First-principles data

| Crystal | Space group | System | Functional | Remark | Result | observed |
|---|---|---|---|---|---|---|
| Ni4Cu3 | I4/mmm, no. 139 | neutral nickel vacancy (site 2 of 2), 35-atom cell, Cu-rich | PET-OMat-S (machine-learned potential) | - | formation energy E_f 1.41 eV | - |
| Mg2Hg2TeSe3 | Pm, no. 6 | - | PET-OMAD-S (machine-learned potential) | - | volume 29.0 Å³/atom | - |
| Hg3ZnTe4(11-20) surface | R3m, no. 160 | 9.1 Å film | r²SCAN | - | ionization energy 5.23 eV | - |
| NbCoGe | F-43m, no. 216 | substitutional zirconium impurity at the niobium site, 1 in 8 | HSE | - | theoretical largest spacing between adjacent energy levels near the Fermi level 1.538 eV; theoretical E_gap (HOMO-LUMO) 0.000 eV | - |
| Ta6Ru5Rh | C2/m, no. 12 | - | vdW-DF2 | doubtful: it includes the strain energy of another functional's geometry | E_form -0.31 eV atom⁻¹ | - |
| VWBC | Pm | - | rMS-RPBEl | - | theoretical band gap 0.00 eV | - |
| ZrWTi3C5 | R3m, no. 160 | neutral antisite tungsten on the zirconium sublattice, 40-atom cell | GGA-PBEsol | - | density of states within about 0.4 eV of the Fermi energy 0.298 states/eV per atom | - |
| Ge2SiC | Pm | P substituting for Si (next to 3 C), 1 in 6 | GFN1-xTB (tight binding) | - | density of states within about 0.4 eV of the Fermi energy 0.180 states/eV per atom | - |
| Co6BSi2 | P-62m | - | GGA-PBEsol | - | E_form -0.41 eV atom⁻¹ | - |
| Cs2MgI4(100) surface | I4/mmm, no. 139 | 11.6 Å film | r²SCAN | - | ionization energy 5.35 eV | - |
| CaYZn4(100) surface | Immm, no. 71 | 6.6 Å film | r²SCAN | - | average nearest-neighbour interatomic distance 2.681 Å; distance between the top and bottom atomic planes of the slab 4.964 Å; closest atom–atom distance 2.465 Å | - |
| Zr3NiCu2Al3 | P31m, no. 157 | neutral antisite copper on the zirconium sublattice, 27-atom cell | HISS | - | density of states within about 0.4 eV of the Fermi energy 0.397 states/eV per atom | - |
| PbSiO3 | Pm-3m | - | vdW-DF | - | Voigt–Reuss–Hill shear modulus 107.5 GPa; Hill-averaged Young's modulus 268.6 GPa; elastic constant C11 237.6 GPa; elastic constant C12 148.6 GPa; elastic constant C44 191.4 GPa; VRH Poisson's ratio 0.249 | PbSiO3 (amorphous): Young's modulus 44.08 GPa |
| CdZn5SSe5 | Cm, no. 8 | neutral zinc vacancy (site 2 of 5), 36-atom cell | HSE | doubtful: the k-mesh, or the interpolation on it, may be too coarse | net spin magnetization integrated over the cell 2 μ_B; largest single-site spin moment (m_max) 0.240 μ_B | - |
| Ta2W2SSe7 | Pm | - | r²SCAN | - | density of states within about 0.4 eV of the Fermi energy 0.440 states/eV per atom | - |
| V4FeGe3(100) surface | I4/mcm, no. 140 | 9.4 Å film | r²SCAN | doubtful | average nearest-neighbour interatomic distance 2.485 Å; distance between the top and bottom atomic planes of the slab 8.877 Å; closest atom–atom distance 2.387 Å | - |
| La2Pd2ZnSn | Pmc2_1, no. 26 | - | HSE | - | theoretical band gap 0.00 eV | - |
| YSc2Al2N5 | C2/m, no. 12 | - | r²SCAN | - | theoretical band gap 1.19 eV | - |
| α-tin(II) sulfide | Pnma, no. 62 | substitutional niobium impurity at the tin site, 1 in 16 | PBE0 | doubtful | theoretical largest spacing between adjacent energy levels near the Fermi level 1.175 eV; theoretical E_gap (HOMO-LUMO) 1.175 eV | undoped SnS (orthorhombic, Pnma): band gap 1.08 eV (single crystal, 300 K, indirect, optical absorption) |
| Ag2Ga2S3Te | C2, no. 5 | substitutional lead impurity at the gallium site, 1 in 8 | GGA-PBEsol | - | substitutional energy 1.59 eV | - |
| Ba2NiF6 | - | thin (0001)-oriented layer, about 9 Å thick (on the ordered crystal's own axes), with Ca for the outermost Ba | r²SCAN | - | net magnetization 0.22 μB per atom | - |
| NbNi2 | Cmcm, no. 63 | - | LDA | - | theoretical band gap 0.00 eV | - |
| La5Pb3Sb | P6_3/mcm, no. 193 | neutral lead vacancy, 36-atom cell | HSE | - | density of states within about 0.4 eV of the Fermi energy 0.637 states/eV per atom | - |
| Ti5Mn4Co | P4/mmm, no. 123 | - | r2SCAN+rVV10 | doubtful | density of states within about 0.2 eV of the Fermi energy 0.749 states/eV per atom; spin polarisation in the vicinity of the Fermi level -64.73 %; largest single-site spin moment (m_max) 2.034 μ_B | - |
| CaSc2Pt3 | P4/mmm, no. 123 | substitutional yttrium impurity at the calcium site, 1 in 4 | GGA-PBEsol | - | density of states within about 0.4 eV of the Fermi energy 0.517 states/eV per atom | - |
| Ca3Ga4Si2(110) surface | C2/m, no. 12 | 7.8 Å film | HISS | - | E_vac − EF 4.17 eV | - |
| LaPtGe3 | I4mm, no. 107 | substitutional neodymium impurity at the lanthanum site, 1 in 5 | GGA-PBEsol | - | substitutional energy 0.28 eV | - |
| AlSb | F-43m | W substituting for Al, 1 in 27 | GGA-PBEsol | doubtful: the moment doesn't fit the electron count, so bands are partly filled on this k-mesh | net spin magnetization integrated over the cell 2.75 μ_B; largest single-site spin moment (m_max) 1.583 μ_B | - |
| KMoPO5Cl(100) surface | P4/nmm, no. 129 | 12.9 Å film | rMS-RPBEl | - | ionization energy 5.23 eV | - |
| FePd2Ni7 | P2/m, no. 10 | substitutional cobalt impurity at the palladium site, 1 in 6 | HSE | doubtful: it includes the strain energy of another functional's geometry | substitutional energy -0.10 eV | - |
| BaAg2VS4(010) surface | I222, no. 23 | 7.0 Å film | r²SCAN | doubtful: it includes the strain energy of another functional's geometry | surface energy γ 0.24 J m-2 | - |
| TiGeO4 | P21212 | Ga substituting for Ge, 1 in 8 | HSE | doubtful: the run may have ended in a false, metastable or unconverged electronic or spin state | theoretical largest spacing between adjacent energy levels near the Fermi level 3.663 eV; theoretical E_gap (HOMO-LUMO) 0.000 eV | - |